When Cs₂NaInH₆ (Fm3̄m, No. 225) is calculated with r2SCAN shifted to the HSE06 gap, the direct optical absorption coefficient α at λ = 589 nm is 0.00 per μm and the theoretical maximum power conversion efficiency of a 0.5 μm thick solar cell from direct absorption is 0.6 %.
We ran r2SCAN+rVV10 shifted to the HSE06 gap on Li6HgI8 (Fm-3m) and found that its direct optical absorption coefficient α at λ = 589 nm is 0.082 per μm and its theoretical maximum power conversion efficiency of a 0.5 μm thick solar cell from direct absorption is 13.7 %.
We ran r2SCAN shifted to the HSE06 gap on In7GeIrO8 (F-43m) and found that its direct optical absorption coefficient α at λ = 589 nm is 6.7 per μm and its theoretical maximum power conversion efficiency of a 0.5 μm thick solar cell from direct absorption is 30.1 %.
When anti-bixbyite trimagnesium diphosphide is calculated with r2SCAN shifted to the HSE06 gap, the direct optical absorption coefficient α at λ = 589 nm is 0.00 per μm and the theoretical maximum power conversion efficiency of a 0.5 μm thick solar cell from direct absorption is 3.7 %.
When Tl₃VSe₄ (I4̄3m, No. 217) is calculated with r2SCAN+rVV10 shifted to the HSE06 gap, the direct optical absorption coefficient α at λ = 589 nm is 0.00 per μm and the theoretical maximum power conversion efficiency of a 0.5 μm thick solar cell from direct absorption is 16.3 %.
We ran r2SCAN shifted to the HSE06 gap on Ag₄(SO₄)Te (P2₁3, No. 198) and found that its direct optical absorption coefficient α at λ = 589 nm is 2.0 per μm and its theoretical maximum power conversion efficiency of a 0.5 μm thick solar cell from direct absorption is 21.4 %.
We ran r2SCAN shifted to the HSE06 gap on CuSc5S8 (F-43m) and found that its direct optical absorption coefficient α at λ = 589 nm is 0.058 per μm and its theoretical maximum power conversion efficiency of a 0.5 μm thick solar cell from direct absorption is 18.2 %.
We ran r2SCAN shifted to the HSE06 gap on B2 sodium hydride and found that its direct optical absorption coefficient α at λ = 589 nm is 0.00 per μm and its theoretical maximum power conversion efficiency of a 0.5 μm thick solar cell from direct absorption is 0.0 %.
When Sc₃Cu₃Sb₄ (I4̄3d, No. 220) is calculated with r2SCAN shifted to the HSE06 gap, the direct optical absorption coefficient α at λ = 589 nm is 70 per μm and the theoretical maximum power conversion efficiency of a 0.5 μm thick solar cell from direct absorption is 15.4 %.
When MgCr₂Se₄ (Fd3̄m, No. 227) is calculated with r2SCAN shifted to the HSE06 gap, the direct optical absorption coefficient α at λ = 589 nm is 0.00 per μm and the theoretical maximum power conversion efficiency of a 0.5 μm thick solar cell from direct absorption is 12.8 %.
When cubic caesium lead bromide is calculated with r2SCAN shifted to the HSE06 gap + spin-orbit coupling, the direct optical absorption coefficient α at λ = 589 nm is 6.1 per μm and the theoretical maximum power conversion efficiency of a 0.5 μm thick solar cell from direct absorption is 23.7 %.
We ran r2SCAN shifted to the HSE06 gap + spin-orbit coupling on magnesium polonide (F4̄3m, No. 216) and found that its direct optical absorption coefficient α at λ = 589 nm is 5.0 per μm and its theoretical maximum power conversion efficiency of a 0.5 μm thick solar cell from direct absorption is 30.2 %.